r2SCAN with HSE06 band edges run on ordered Ga0.875Al0.125As (F-43m), manganese atom occupying an aluminum lattice site, an ordered alloy (remark: a further charge may be stable; this method missed its lab check) finished: highest stable charge = 0.00 e, lowest stable charge = -1 e
HSE06 run on rhombohedral bismuth telluride, interstitial molybdenum (remark: a lower state may be missing; a further charge may be stable; this method missed its lab check) finished: highest stable charge = 3 e, lowest stable charge = 0.00 e
r2SCAN with HSE06 band edges run on Ga3AlP4 (P-43m), Rh on Al's site, an ordered alloy (remark: a charge may not be stable; a further charge may be stable) finished: highest stable charge = 2 e, lowest stable charge = -2 e
r2SCAN+rVV10 with HSE06 band edges run on cristobalite-like germanium diselenide (I-42d), niobium atom occupying a germanium lattice site (remark: a further charge may be stable; this method missed its lab check) finished: highest stable charge = 1 e, lowest stable charge = -2 e